Simulation summary

Calculations on BaPd2Si (Pmmn) with r²SCAN yield an imaginary part of the dielectric constant due to interband transitions at 3 eV of 6.6 and an imaginary part of the dielectric constant due to interband transitions at 5 eV of 5.5.
Calculations on AgBiSe2 (silver bismuth selenide) (P-3m1, No. 164) with r2SCAN+SOC yield a hole-band spin splitting of 0.00 meV, a k-linear spin-splitting coefficient of the valence band of 0.00 eV Å, a conduction-band spin splitting of 0.00 meV and a k-linear conduction-band spin-splitting coefficient of 0.00 eV Å.
Calculations on SrNi4P6 (C2/c) with r²SCAN yield a nearest-neighbour Ni–P distance of 2.18 Å, a smallest phosphorus–phosphorus separation d_min of 2.20 Å and a nearest-neighbour Sr–Ni distance of 2.70 Å.
With r2SCAN shifted to the HSE06 gap, we obtain for N3 Sr1 W1 (C2/m, No. 12) a n (E ∥ b, λ = 589 nm) of 2.60, a refractive index at 589 nm at 25° to the c axis of 2.60 and a n(589 nm) at 11° from the a axis of 3.58.
With r2SCAN+U, we obtain for Co1 H1 Li1 O5 S1 (P21/c, No. 14) a bulk modulus divided by modulus of rigidity of 1.75, a longitudinal wave velocity of 5.62 km/s, a shear wave velocity of 3.20 km/s, an average sound velocity of 3.56 km/s, a Debye temp. of 492 K and a minimum lattice thermal conductivity of 1.4 W/m-K.
With r2SCAN+U, we obtain for As2 O8 Pu1 Rb1 (C2/m, No. 12) an absolute local spin moment on Pu including SOC of 2.63 Bohr magnetons and a total spin mag. moment incl. SO coupling of 2.85 μB per formula unit.
With r²SCAN, we obtain for Pt9 Rh1 Y2 (P4/mmm, No. 123) an absolute local spin moment on Rh including SOC of 0.94 Bohr magnetons and a total spin mag. moment incl. SO coupling of 2.08 μB per formula unit.
Calculations on Ni1 Ru1 Sb2 Zr2 (I-42d, No. 122) with r²SCAN yield a shear modulus of elasticity of 73.3 GPa, a tensile modulus of 187 GPa, a lateral contraction ratio ν of 0.28, a mass density of 8.11 g/cm^3, a B of 142 GPa and a universal anisotropy index (5G_V/GR + KV/KR − 6) of 0.02.
With HSE06, we obtain for Ca1 Cl6 Cr1 Cs1 (P312, No. 149) a computed Eg (direct) of 4.29 eV.
With r2SCAN+rVV10, we obtain for C14H14O4 (P21, No. 4) an E_f of -0.23 eV/atom.
Calculations on C3 N3 V8 Zn2 (P-3m1, No. 164) with r²SCAN yield a D(EF) of 0.38 per eV per atom.
With r2SCAN+rVV10, we obtain for ordered GeTe0.8Se0.2 (C2/m, No. 12) an elastic modulus c44 of 41.4 GPa, an elastic modulus c55 of 55.9 GPa, an elastic modulus c66 of 75.1 GPa, an elastic modulus c15 of -9.9 GPa, an elastic modulus c25 of -20.7 GPa and an elastic modulus c35 of 31.5 GPa.
Calculations on Cu2 In1 La1 Si1 (P4/nmm, No. 129) with r²SCAN yield a Drude plasma energy ħΩ_p of 4.98 eV, a √⟨v_F²⟩ of 6.78 ×10⁵ m/s, a figure of merit ρ0λ of 14.9 ×10⁻¹⁶ Ω m², a smallest intraband plasma frequency of 4.37 eV, a maximum plasma energy ħω_p of 5.25 eV and a resistivity–mean free path product along the best axis of 13.4 ×10⁻¹⁶ Ω m².
With r2SCAN+U, we obtain for H2 Na1 O8 P2 V1 (C2/c, No. 15) a modulus of the vanadium nuclear quadrupole coupling e²Qq/h of 9.14 MHz, a highest zero-field quadrupole resonance frequency of the V nuclei of 1.95 MHz, a principal EFG component Vzz at the H site of 2.90 ×10²¹ V/m², a quadrupole asymmetry parameter for hydrogen of 0.13, a modulus of the hydrogen nuclear quadrupole coupling e²Qq/h of 0.200 MHz and a highest zero-field quadrupole resonance frequency of the H nuclei of 0.157 MHz.
With r²SCAN, we obtain for hcp palladium a L* value of 85, a CIE a* of 1, a b* of 1 and a CIELAB chroma C* of 2.
Calculations on Bi4 Pd2 Sr3 (C2/m, No. 12) with r2SCAN+rVV10 yield a D(EF) of 0.21 per eV per atom.